DFT results

compound; space group; case; functional; remark; result
alpha-quartz silicon dioxide; P3_221; (Li(i)–Sn(Si)) defect complex, charge 0, spin 1/2, about C1 symmetry, nucleus: O with 1 Si at 1.60 Å, 1 Li at 1.83 Å and 1 Sn at 2.11 Å, 2.11 Å from the atom with the most spin; PBEsol on HSE06 geometries; -; "¹⁷O A_iso -119 MHz; ¹⁷O anisotropic hfi parameter (A∥ − a)/2 -25.5 MHz; net unpaired spin inside the atomic Voronoi polyhedron 0.167 electrons"
amorphous indium gallium zinc oxide with an atomic ratio of In:Ga:Zn = 1:3:2; -; O atom (neighbours Ga at 1.87 Å (which has 4 O), Zn at 1.95 Å (5 O), Zn at 2.12 Å (4 O), Zn at 2.15 Å (4 O)), defect-free, quenched sample 6, 1 eV broadening, energy scale calibrated to ZnO's measured peak; r2SCAN with half a core hole; "such values missed their lab check; a learned potential made the glass"; "E_onset (O K-edge, σ = 0.25 Mb) 532.49 eV; normalized first moment of the O K-edge XAS spectrum over 528–548 eV 538.85 eV; location of the 1st of 2 maxima in the O K-edge absorption cross-section 535.1 eV; energy of the 2nd of 2 maxima in the oxygen K-edge X-ray absorption spectrum 545.1 eV"
ethanethiol adsorbed on clean ZrN(100); -; coverage 0.73 per nm², intact; vdW-DF2; the same calculation in r2SCAN+rVV10 missed its lab check; ΔE_ads (negative means binding) -0.76 eV
wurtzite AlN with Mg on 25% of the cation sites and Zr on 25% of the cation sites, with the dopants filling adjacent basal planes in turn; -; stress-free, Al24Mg12Zr12N48 cell, lowest unconstrained path found for polarization reversal in 48 formula units; HSE06 on r2SCAN+rVV10 geometries; -; theoretical energy band gap (at the transition state) 3.44 eV
zinc-blende GeSi; -; Mg(Si) center, ordered model, neutral, 2 unpaired electrons; r2SCAN + T-matrix; "not checked against measurements; leaves out scattering by the defect's spin or reorientation; the change in the bonds probably reaches beyond the atoms calculated; rough, as its electronic state depends on the k-points; the real, disordered material conducts heat much less well; sensitive to a small gap between the defect's levels"; minimum resonant phonon-scattering frequency, sharp or broad, from the phase shifts δ(ω) 2.1 THz
monoclinic zirconium dioxide; -; (F(O)–Ca(Zr)) defect complex, charge 0, spin 1/2, on the O site with 3 Zr at a mean 2.09 Å, about C1 symmetry, nucleus: Zr with 7 O at 2.05 to 2.30 Å, 4.03 Å from the atom with the most spin; PBEsol on HSE06 geometries; "this charge is never the stable one; the isotropic part lacks core polarization"; b(⁹¹Zr) (axial hf coupling, A∥ = a + 2b) -4.77 MHz
non-polar orthorhombic (Pbcn) HfO2 with Be on 3.12% of the cation sites and compensating vacancies on 1.56% of the O sites; -; clamped to the polar phase's (001) plane at 0% biaxial strain, in its own lowest orientation, one quasi-random Hf31BeO63 cell; DFT-PBEsol; not checked against measurements; energy difference from the polar Pca2_1 film, E − E_film(Pca2_1) 77.0 meV per formula unit
dissociation of adsorbed Al(Me-amd)(C2H5)2 into adsorbed Al(C2H5)2 and adsorbed Me-amd on the Al/Ru-terminated (110) surface of RuAl; -; Me-amd: N,N'-dimethylacetamidinate; RPBE//rev-vdW-DF2; the reactant is unbound in this method, so this means little; intrinsic activation energy of the surface step, from the adsorbed reactant 0.10 eV
HfO2/SiO2 bilayer on Si(110); -; Si dangling bond (backed by three Si, a centre of the Pb family) near the interface, 0.9 Å into the Si from interface 1, the upper (110) face of Si against SiO2, total charge 0, reaction: Si• + H2 → Si-H + H; LC-ωPBE; "one path at one site in one model; the same calculation in HSE06 missed its lab check"; reaction energy from isolated reactants to isolated products 1.40 eV
single oxygen vacancy near the interface between (100)-oriented orthorhombic HfO2 and the amorphous Al2O3 beneath it; -; 1.9 Å into the amorphous Al2O3 from interface 2, at a site bonded to 3 Al; hybrid DFT (HSE06); "one site in one model; this method missed its lab check"; isotropic Al-27 hyperfine coupling constant of the atom with the largest spin density, charge state +1 644.6 MHz
polar-oriented GaN with SiO2 overlayers; -; "added O atom (bonded to 3 Ga at 1.89 to 1.90 Å; 1.0 Å into the GaN from the interface at the N face (000-1) of GaN) at an N dangling bond (backed by three Ga) with O in place of the N (charge 0; 1.0 Å into the GaN from the interface at the N face (000-1) of GaN) in a stack"; r2SCAN ΔSCF on HSE06 geometries; "atoms' shifts narrowly missed their lab check; one small model of the interface; includes this model's interface dipole"; O 1s binding energy shift relative to the average inside the defect-free amorphous SiO2 -0.52 eV
non-crystalline In-Zn oxide of metal composition In:Zn = 1:2; -; Zn atom (bonded to 4 O at 1.95 to 2.02 Å), defect-free, quenched sample 4; DFT (r2SCAN); "such values missed their lab check; a learned potential made the glass"; "⁶⁷Zn C_Q -11.4 MHz; η (EFG) 0.73"